Simulation summary

formula; case; method; remark; free-electron-to-donor ratio n/N_D
SiGe (F-43m) with P on 3.12% of the Si sites (7.3×10²⁰ cm⁻³); ordered alloy, periodic array of neutral dopants, at the undoped r2SCAN lattice, no spin-orbit coupling; LAK on r2SCAN geometries; not checked against measurements; 1
Bi-doped SiGe (F-43m, 3.7×10²⁰ cm⁻³, 1.56% of Ge sites substituted); ordered alloy, periodic dopants in charge state q = 0, undoped lattice parameters from r2SCAN, w/o SOC; r2SCAN; not checked against measurements; 1
Fd-3m Ge_(1−x)Sb_x with x = 0.781% (3.4×10²⁰ substitutional Sb atoms per cm³); periodic neutral impurities, r2SCAN lattice of the undoped host, spin-orbit coupling neglected, conduction band minimum taken at the L point; TASK on r2SCAN geometries; not checked against measurements; 1
Ge (Fd-3m) with Sb on 3.12% of the Ge sites (1.4×10²¹ cm⁻³); periodic array of neutral dopants, at the undoped r2SCAN lattice, no spin-orbit coupling, conduction band edge taken at L; LAK on r2SCAN geometries; not checked against measurements; 1